AgGaBr4 in #63 / PBE0 / calculated Eg: 4.63 eV